Calculated properties

Q: What does PBEsol give for the band of the Si-O stretch of OH bonded to Si (mixed with the bend of OH bonded to Ge; motion of the slab's own bonds; 4 modes per cell) at the reacting site before the step Ge-O-H* + Hf(NMe2)4 → Ge-O-Hf(NMe2)3* + HNMe2 (earlier: GeCl4 binds at O-H and loses Cl as HCl, then H2O replaces the grafted group's Cl with OH, releasing HCl (three times)) on alpha-cristobalite SiO2 (101) surface carrying 4.9 × 10¹⁴ single silanols/cm² (1.6 nm² surface cell) (remark: not checked against measurements)?
A: The infrared band strength per cell for out-of-plane polarisation is 180 km/mol.